Calculated properties

compound, symmetry, theory, bulk modulus B_0 [GPa]
Bi3SBr7, "P3m1, #156", r2SCAN+D4, 15
Y2O2Te, "I4/mmm, #139", r2SCAN+rVV10, 89